{"compound": "ζ-Nb2O5", "system": "Zr_Nb center", "method": "HSE", "magnitude of the Zr displacement from its lattice site for defect charge +1 [Å]": 0.14}